DFT results

orthorhombic K3Gd(BO3)2 [Pnma] by an estimate of Ce³⁺'s light (r2SCAN+U ΔSCF and a learned potential's force constants) -> estimated ΔE_Stokes(Ce³⁺) 0.16 eV, estimated spectral width of each of the two luminescence bands of trivalent cerium at room temperature 168 meV